formula	symmetry	case	theory	result
ReCrB2	Amm2	-	r2SCAN	volume 9 Å³/atom
Mg2Cd4Se3STe2	P1	-	HSE06	calculated band gap 2.0 eV
Cs1 I2 Li1	P4/nmm, #129	-	HSE06	calculated band gap 4.7 eV
TiMo2Ru	F-43m	at 9 GPa	GW (G0W0@PBEsol)	mean Fermi velocity 4.180 10⁵ m/s